Computed values

1. bare Ru(0001), reaction RuO4 → RuO3* + O* at a full inhibitor layer of 1-hexyne (bound by BuCCH → C6H9* + ½ H2; 6.3 per nm²), less one molecule per cell,, 1.57 nm² cell, gas at 10 Pa: transition-state theory on rev-vdW-DF2//r2SCAN+rVV10 (remark: not checked against measurements; a structure isn't fully relaxed; from a constrained structure, not a true saddle; the adsorbed precursor is ionized, so this holds only at about one per cell; the inhibitors move aside, over an unknown barrier; the top may be a constrained point on the way into the layer; with estimated vibrations) log10 of the net rate per site in s⁻¹, ignoring competing reactions (150 °C) 2.3, log10 of the net rate per site in s⁻¹, ignoring competing reactions (250 °C) 1.9, log10 of the net rate per site in s⁻¹, ignoring competing reactions (350 °C) 1.4
2. a-SiO2 with a surface OH coverage of 4.1 per nm², dicarbonyl(cyclopentadienyl)cobalt adsorbed on a full inhibitor layer of acetic acid (bound by AcOH + OH* → C2H3O2* + H2O; 3.4 per nm²), less one molecule per cell,, 1.45 nm² surface unit cell: transition-state theory on rev-vdW-DF2//r2SCAN+rVV10 (remark: not checked against measurements; one patch of a glass that a learned potential made; the slab has a lower form; with estimated vibrations) Arrhenius activation energy of molecular desorption (250 °C) 0.50 eV, log10 of the rate constant of molecular desorption in s⁻¹ (150 °C) 11.2, log10 of the rate constant of molecular desorption in s⁻¹ (250 °C) 12.4
3. aminated m-HfO2(001) slab carrying bridge-bonded NH2 (3.8 nm⁻²) and bridge-bonded OH (3.8 nm⁻²), reaction MoF6 → MoF5* + F*, 1.06 nm² surface unit cell: r2SCAN+rVV10 (remark: other bonds change too; the slab has a lower form) Bader charge of the reacting Hf atom at the transition state 2.69 e, Bader charge of the reacting O atom at the transition state -1.09 e, Bader charge of the reacting Mo atom at the transition state 3.12 e, Bader charge of the reacting F atom at the transition state -0.69 e
4. amorphous Al2O3 with 7.2 OH per nm², reaction C8H11O2Si* + H* → C6H6 + C2H6O2Si* at a full inhibitor layer of trimethoxy(phenyl)silane (bound by SiPh(OMe)3 + H* → SiC8H11O2* + CH4O; 1.8 per nm²), 1.11 nm² cell: r2SCAN+rVV10 (remark: this method missed its lab check on layers' densities and losses; one patch of a glass that a learned potential made; the slab has a lower form) activation barrier 1.45 eV, reaction energy (to the separated products) 1.32 eV
5. Mo (110), bare, reaction Mo(CO)6 → Mo(CO)5* + CO* at a full inhibitor layer of bis(dimethylamino)dimethylsilane (bound by SiMe2(NMe2)2 → SiC6H17N2* + ½ H2; 2.0 per nm²), at a gas pressure of 10 Pa, in a 1.54 nm² simulation cell: transition-state theory on rev-vdW-DF2//r2SCAN+rVV10 (remark: not checked against measurements; from a constrained structure, not a true saddle; the inhibitors move aside, over an unknown barrier; the top may be a constrained point on the way into the layer; with estimated vibrations) log10 of the rate constant of the reaction from the adsorbed state in s⁻¹ (250 °C) 1.5, log10 of the reverse rate constant in s⁻¹ (250 °C) -17.9, log10 of the reaction probability per collision (250 °C) -11.8
6. TiN (100), bare, inhibitor layer of (dimethylamino)dimethyl(3,3,3-trifluoropropyl)silane (bound by SiMe2(C2H4CF3)(NMe2) → SiC7H15NF3* + ½ H2), 1.78 nm² surface unit cell: RPBE//r2SCAN+rVV10 (remark: r2SCAN+rVV10 missed its lab check on layers' densities and losses; this layer may not form) reaction energy per added molecule (from 0 to 0.6 per nm²) 1.28 eV
7. Cu (111), bare, (cyclopentadienyl)trimethoxohafnium adsorbed on a full inhibitor layer of aniline (bound by aniline → C6H6N* + ½ H2; 5.4 per nm²), less one molecule per cell,, 1.48 nm² surface unit cell: transition-state theory on optB88-vdW//r2SCAN+rVV10 (remark: not checked against measurements; with estimated vibrations) log10 of the rate constant of molecular desorption in s⁻¹ (150 °C) 10.9, log10 of the rate constant of molecular desorption in s⁻¹ (250 °C) 12.3
8. W (110), bare, reaction C3H7O* + H2O → iPrOH + OH* at a full inhibitor layer of isopropanol (bound by iPrOH → C3H7O* + ½ H2; 4.0 per nm²), 1.48 nm² surface unit cell: rev-vdW-DF2//r2SCAN+rVV10 (remark: r2SCAN+rVV10 missed its lab check on layers' densities and losses) reaction energy (from the separated reactants to the adsorbed products) -0.31 eV, reaction energy (from the separated reactants to the separated products) 0.62 eV, reaction energy (from the separated reactants to the separated products, with the surface annealed) 0.35 eV, desorption energy of the gaseous product 0.93 eV
9. amorphous MoO3 with 4.1 OH per nm² (a model of molybdenum's native oxide), reaction Ru(EtCp)2 → C14H17Ru* + H* (by C-H scission; Ru(EtCp)2 = bis(ethylcyclopentadienyl)ruthenium) at a full inhibitor layer of acetic acid (bound by AcOH + OH* → C2H3O2* + H2O; 4.1 per nm²), 1.46 nm² cell: r2SCAN+rVV10 (remark: one patch of a glass that a learned potential made; other bonds change too; the reference layer relaxed to a lower form) reacting H-O distance at the transition state 1.39 Å, reacting C-O distance at the transition state 1.31 Å, reacting C-H distance at the transition state 2.26 Å
10. a-Si3N4 with 4.3 NH2/nm² and 4.3 NH/nm², reaction C4H11O3Si* + H2 → Si(nBu)(OH)3 + H* at a full inhibitor layer of butyltrihydroxysilane (bound by Si(nBu)(OH)3 + NH2* → SiC4H11O3* + NH3; 3.4 per nm²), at a gas pressure of 10 Pa, in a 1.16 nm² simulation cell: transition-state theory on ωB97M-V//r2SCAN+rVV10 (remark: r2SCAN+rVV10 missed its lab check on layers' densities and losses; its edge-sharing tetrahedra may be unusually reactive; one patch of a glass that a learned potential made; the slab has a lower form) Arrhenius activation energy of the reaction from the adsorbed state (250 °C) 2.99 eV, log10 of the rate constant of the reaction from the adsorbed state in s⁻¹ (250 °C) -18.1, log10 of the reverse rate constant in s⁻¹ (250 °C) -3.1, Arrhenius activation energy of desorption of the gaseous product (250 °C) 1.16 eV, log10 of the rate constant of desorption of the gaseous product in s⁻¹ (250 °C) 9.2, log10 of the reaction probability per collision (250 °C) -31.7
11. disordered RuO2 layer on Ru(0001), with 3.8 OH per nm² (a model of ruthenium's native oxide), reaction RuCp2 → C10H9Ru* + H* (by C-H scission; RuCp2 = bis(cyclopentadienyl)ruthenium), 1.57 nm² cell: rev-vdW-DF2//r2SCAN+rVV10 (remark: not checked against measurements; its electronic state is in doubt; one patch of a glass that a learned potential made) reaction energy (from the separated reactants to the adsorbed products, with the surface annealed) -0.19 eV
12. NiAl (110), bare, reaction [C4H9S]* + Hf(NMe2)4 → NMe2* + [C4H9S]Hf(NMe2)3 (Hf(NMe2)4 = tetrakis(dimethylamido)hafnium) at a full inhibitor layer of butanethiol (bound by BuSH → C4H9S* + ½ H2; 6.5 per nm²), at a gas pressure of 10 Pa, in a 0.92 nm² simulation cell: transition-state theory on r2SCAN+rVV10 (remark: not checked against measurements; a surface atom is drawn up, over an unknown barrier; the separated products may be too high; with estimated vibrations) Arrhenius activation energy of desorption of the gaseous product (250 °C) 1.28 eV, log10 of the prefactor of desorption of the gaseous product in s⁻¹ (250 °C) 23.0, log10 of the rate constant of desorption of the gaseous product in s⁻¹ (250 °C) 10.6